DFT results

| crystal | symmetry | theory | maximum local spin magnetic moment μ$_{spin}$ within a sphere [Bohr magnetons] | average spin splitting within 1 eV below the valence band maximum [eV] | average spin splitting in the lowest 1 eV of unoccupied states [eV] | energy change from the most favourable altermagnetic order to the most favourable competing order [meV per magnetic atom] |
|---|---|---|---|---|---|---|
| Mn2(HPO3)F2 | Pnma, #62 | r2SCAN+U | 4.26 | 0.005 | 0.010 | 1.2 |